At the r2SCAN on r2SCAN+rVV10 geometries level, a surface N atom (bonded to 2 Si, and to Ga of the adsorbate; 0.4 Å below the adsorbate-free surface's top heavy atom; one of 3 alike) beside reacted GaMe3 (split into Ga (on N) and 3 × CH3 (on Si)) on bare (0001) face of beta-Si$_{3}$N$_{4}$ (0.67 nm⁻² coverage) (remark: the surface is metastable, as it has a lower form; other products may be lower) shows a Bader charge of N (ground state) of -2.04 e and a Bader charge of N (with the core hole, counting its charge) of -1.59 e.